{"compound": "Rb2SmAcSe4", "space_group": "P2/m", "method": "r²SCAN+rVV10 shifted to the HSE06 gap", "refractive index at long wavelengths": 2.22, "electronic permittivity": 4.91, "refractive index at 589 nm": 2.35, "birefringence at long wavelengths": 0.109, "birefringence at 589 nm": 0.148, "Abbe number": 11}
{"compound": "Cs4V2Se7", "space_group": "No. 12", "method": "r²SCAN+rVV10", "mean Bader charge (Cs) [e]": 0.81, "mean Bader charge (V) [e]": 1.44, "mean Bader charge (Se) [e]": -0.88}
{"compound": "SrAgZn2", "space_group": "No. 31", "method": "DFT (r2SCAN)", "colour CIELAB (L*)": 88, "colour CIELAB (a*)": -1, "colour CIELAB (b*)": 6, "colour CIELAB (C*)": 6}
{"compound": "TiIr2Zn", "space_group": "No. 225", "method": "DFT (r2SCAN)", "bulk modulus [GPa]": 250}